Calculated properties

MgNb4N3 (R-3m)
functional: DFT-r2SCAN
computed band gap E_g: 0.00 eV